{"compound": "ordered InP0.5Sb0.5", "space_group": "P3m1, trigonal", "system": "+1.5% uniaxial strain along [0001], other dimensions held", "method": "PBE", "mean nearest-neighbour distance [Å]": 2.677, "shortest Sb–neighbor distance in the first coordination shell [Å]": 2.807, "maximum first-shell bond length around antimony [Å]": 2.902}
{"compound": "BaSrPt2O6", "space_group": "P-6m2", "method": "MACE-MPA-0 (machine-learned potential)", "mean atomic volume [Å³ per atom]": 15.4}
{"compound": "ordered In0.25Ga0.5Al0.25As", "space_group": "Pm, monoclinic", "system": "+1.6% uniaxial strain along [010]", "method": "PBEsol", "directional harmonic mean hole mass ⟨1/mh*⟩⁻¹ [m₀]": 0.079, "E_strained − E_unstrained [meV/atom]": 1.765, "σ (uniaxial, tension positive) [GPa]": 1.511}
{"compound": "Sn2CO2", "space_group": "I-4m2, tetragonal", "method": "PBE+D3(BJ)", "mean atomic volume [Å³ per atom]": 14.5}
{"compound": "RbThCuS3", "space_group": "Cmcm, orthorhombic", "method": "r2SCAN+D4+SOC", "me* [m₀]": 1.03}
{"compound": "PbSi4C5", "space_group": "R3m, rhombohedral", "method": "GFN1-xTB (tight binding)", "incompressibility [GPa]": 180}
{"compound": "MnCoSn2", "space_group": "P6/mmm, hexagonal", "method": "PBEsol", "formation enthalpy [eV atom⁻¹]": -0.11}
{"compound": "CoAgAl", "space_group": "P3m1, trigonal", "method": "PBE", "magnetization M [μ_B/atom]": 0.37}
{"compound": "TiO2 (titanium(IV) oxide)", "space_group": "Pnma, orthorhombic", "experiment": "TiO2 (rutile, P42/mnm): static permittivity = 85 (ceramic)", "method": "PBEsol", "static relative permittivity": 13.1}
{"compound": "PdCo2Si6", "space_group": "P-3m1, trigonal", "system": "-4.5% biaxial strain in the (10-10) plane", "method": "PET-OMAD-S (machine-learned potential)", "mean atomic volume [Å³ per atom]": 13.0}
{"compound": "MoTe2 (molybdenum(IV) telluride)", "system": "nanosheet, +2.4% biaxial strain in its plane", "method": "PBE", "E_strained − E_unstrained [meV/atom]": 12.54, "mean normal membrane stress (tension positive) [N/m]": 2.233}
{"compound": "ordered Ge0.25Si0.75O2", "space_group": "P-4, tetragonal", "system": "+1% biaxial strain in the (001) plane", "method": "PBE", "calculated minimum vertical band gap [eV]": 5.287}